First-principles data

Within r2SCAN+rVV10, the short-circuited W(110)/Pca2_1-Hf0.5Zr0.5O2(001)/W(110) heterostructure (8 cation planes thick, ordered alloy, bcc W strained to fit the film, abrupt single-domain model, polarization counted from cubic fluorite, at the interface that the polarization points away from) (remark: not checked against measurements) is found to have a density of atomic contacts across the interface between film-side Hf and electrode-side W of 15.1 per nm², a smallest interatomic separation between film-side Hf and electrode-side W of 2.95 Å and a mean separation of film Hf and electrode W atoms in contact across the interface of 3.52 Å.